Computed values

a-In-Ga-O (cation ratio In:Ga = 1:5), Ga atom (with a share of the trapped electrons; neighbours O at 1.86, 1.95 and 1.97 Å; nearest metal In at 2.62 Å; 1.04 Å from the defect) at an O vacancy (charge 0; the missing O was bonded to 2 In and 2 Ga; nearest metals Ga at 1.0 Å, Ga at 2.2 Å, In at 2.2 Å, In at 2.8 Å and Ga at 3.2 Å) by HSE06 on r2SCAN geometries (remark: such values missed their lab check; a learned potential made the glass) → ⁷¹Ga quadrupole coupling C_Q (eQV_zz/h) -18.8 MHz, quadrupole asymmetry parameter η 0.88
amorphous Ga-Zn oxide (Ga:Zn = 5:1), Ga atom (neighbours O at 1.92, 1.96, 1.99 and 2.06 Å; H at 1.60 Å; nearest metal Ga at 2.87 Å; 1.6 Å from the defect) at interstitial H (charge -1; as H on metal; nearest metals Ga at 1.6 Å, Zn at 2.0 Å, Ga at 3.1 Å, Zn at 3.1 Å and Zn at 3.2 Å) by r²SCAN (remark: such values missed their lab check; a learned potential made the glass; usually not the lowest form at this charge; includes a lasting rearrangement of the glass) → ⁷¹Ga quadrupole coupling C_Q (eQV_zz/h) 30.7 MHz, quadrupole asymmetry parameter η 0.83
Ga2O3 with an amorphous structure, Ga atom (bonded to 4 O at 1.81 to 1.92 Å), defect-free, quenched sample 5 by r2SCAN with semicore states (remark: such values missed their lab check; a learned potential made the glass; the sign means little, as η is near 1) → ⁷¹Ga quadrupole coupling C_Q (eQV_zz/h) 22.9 MHz
a-InGaZnO (In:Ga:Zn = 1:4:1), Ga atom (bonded to 5 O; to 4 O without the defect; 3.46 Å from the defect) at an O vacancy (charge +2; the missing O was bonded to 1 In and 2 Ga; nearest metals In at 1.8 Å, Ga at 2.2 Å, Ga at 2.5 Å, In at 3.2 Å and Ga at 3.5 Å) by r²SCAN (remark: such values missed their lab check; a learned potential made the glass; includes a lasting rearrangement of the glass) → ⁷¹Ga quadrupole coupling C_Q (eQV_zz/h) 21.9 MHz, quadrupole asymmetry parameter η 0.54